Calculations on Ti4AgCu3Al4 [Amm2] with DFT (r2SCAN) yield an electronic density of states near the Fermi level (within about 0.4 eV) of 0.512 states/eV per atom, a spin polarisation near the Fermi level of -0.67 % and a maximum spin magnetic moment on a single atom of 1.214 μ_B.
With SOGGA11, we obtain for a neutral Pt-on-Zn antisite (next to 8 La) in La6PtZn5 [C2/m] (36-atom cell) an electronic density of states near the Fermi level (within about 0.4 eV) of 0.819 states/eV per atom.